First-principles data

1. HfZrI4Cl2 in C2, +2% (001) biaxial strain: r2SCAN+D3(BJ) (remark: doubtful) onset energy of strong light absorption (abs. coeff. 10/μm) 0.554 eV
2. Ca3As2 in P63/mmc: r²SCAN onset energy of strong light absorption (abs. coeff. 10/μm) 2.496 eV, reflectance at 589 nm 25.72 %, real refractive index (589 nm) 3.046, extinction coefficient k at 589 nm 0.177, real refractive index (193 nm) 1.348, extinction coefficient k at 193 nm 1.596
3. LaAlSe2 in Cm, P = 1.5 GPa: r2SCAN0 onset energy of strong light absorption (abs. coeff. 10/μm) 2.507 eV, reflectance at 589 nm 32.51 %, real refractive index (589 nm) 3.650, extinction coefficient k at 589 nm 0.100, real refractive index (193 nm) 2.668, extinction coefficient k at 193 nm 2.091
4. SrAg2SnS3Se in P21: HSE onset energy of strong light absorption (abs. coeff. 10/μm) 2.835 eV, reflectance at 589 nm 21.98 %, real refractive index (589 nm) 2.765, extinction coefficient k at 589 nm 0.024, real refractive index (193 nm) 2.334, extinction coefficient k at 193 nm 1.698
5. NiWO4 in P2/c, -2% (010) biaxial strain: HSE onset energy of strong light absorption (abs. coeff. 10/μm) 4.477 eV, reflectance at 589 nm 16.61 %, real refractive index (589 nm) 2.376, extinction coefficient k at 589 nm 0.000, real refractive index (193 nm) 2.313, extinction coefficient k at 193 nm 1.361
6. MgCdAgInS4 in Cm, +5.4% shear strain between [001] and [010]: HSEsol onset energy of strong light absorption (abs. coeff. 10/μm) 3.725 eV, reflectance at 589 nm 17.27 %, real refractive index (589 nm) 2.413, extinction coefficient k at 589 nm 0.138, real refractive index (193 nm) 2.385, extinction coefficient k at 193 nm 1.379
7. M'-type LuTaO4, -0.75% (010) biaxial strain: HSE (remark: doubtful: the result may have an error that comes from the set-up or the analysis) onset energy of strong light absorption (abs. coeff. 10/μm) 6.229 eV, reflectance at 589 nm 12.36 %, real refractive index (589 nm) 2.085, real refractive index (193 nm) 2.989, extinction coefficient k at 193 nm 0.342
8. 4H-ZnS in P63mc, biaxially strained by +1% in the (11-20) plane, cell otherwise fixed: v2-sregTM onset energy of strong light absorption (abs. coeff. 10/μm) 3.732 eV, reflectance at 589 nm 20.35 %, real refractive index (589 nm) 2.644, extinction coefficient k at 589 nm 0.002, real refractive index (193 nm) 2.301, extinction coefficient k at 193 nm 2.076 [measured: unstrained ZnS (zincblende, F-43m): refractive index 2.25 (at 10600 nm)]
9. HgMg4S5 in I-4: PBE0 onset energy of strong light absorption (abs. coeff. 10/μm) 4.622 eV, reflectance at 589 nm 12.46 %, real refractive index (589 nm) 2.091, extinction coefficient k at 589 nm 0.000, real refractive index (193 nm) 2.368, extinction coefficient k at 193 nm 0.207
10. SiH4 in C2/c, at 8 GPa: PBEsol+D3(BJ) onset energy of strong light absorption (abs. coeff. 10/μm) 4.599 eV, reflectance at 589 nm 16.56 %, real refractive index (589 nm) 2.372, extinction coefficient k at 589 nm 0.000, real refractive index (193 nm) 3.354, extinction coefficient k at 193 nm 1.998
11. antifluorite K2ReCl6 in Fm-3m: GW (G0W0 from r2SCAN) (remark: not the ground state) onset energy of strong light absorption (abs. coeff. 10/μm) 5.340 eV, reflectance at 589 nm 8.055 %, real refractive index (589 nm) 1.792, extinction coefficient k at 589 nm 0.000, real refractive index (193 nm) 1.709, extinction coefficient k at 193 nm 0.371
12. Ti3Si4C7 in R3m, P = 1.5 GPa: r²SCAN onset energy of strong light absorption (abs. coeff. 10/μm) 1.529 eV, reflectance at 589 nm 33.78 %, real refractive index (589 nm) 3.596, extinction coefficient k at 589 nm 0.774, real refractive index (193 nm) 2.530, extinction coefficient k at 193 nm 1.530
13. TeSe3O8 in Pm, uniaxial strain ∥ [010]: +2%, transverse dimensions constant: rev-vdW-DF2 onset energy of strong light absorption (abs. coeff. 10/μm) 3.652 eV, reflectance at 589 nm 17.25 %, real refractive index (589 nm) 2.420, extinction coefficient k at 589 nm 0.000, real refractive index (193 nm) 1.692, extinction coefficient k at 193 nm 1.591
14. Pb2ZnGe2O7 in P-421m: GGA-PBEsol onset energy of strong light absorption (abs. coeff. 10/μm) 3.626 eV, reflectance at 589 nm 15.31 %, real refractive index (589 nm) 2.285, extinction coefficient k at 589 nm 0.000, real refractive index (193 nm) 1.885, extinction coefficient k at 193 nm 1.071
15. Be8CoIrAl2 in P-4m2, at 6 GPa: HSE onset energy of strong light absorption (abs. coeff. 10/μm) 1.471 eV, reflectance at 589 nm 43.22 %, real refractive index (589 nm) 4.524, extinction coefficient k at 589 nm 1.166, real refractive index (193 nm) 2.450, extinction coefficient k at 193 nm 2.457
16. TiZrO4 in C2/m, +3% uniaxial deformation along [001]: r²SCAN onset energy of strong light absorption (abs. coeff. 10/μm) 3.867 eV, reflectance at 589 nm 15.36 %, real refractive index (589 nm) 2.289, extinction coefficient k at 589 nm 0.000, real refractive index (193 nm) 2.293, extinction coefficient k at 193 nm 1.131 [measured: TiZrO4 (Pbcn): refractive index 2.2 (film, at 500 nm)]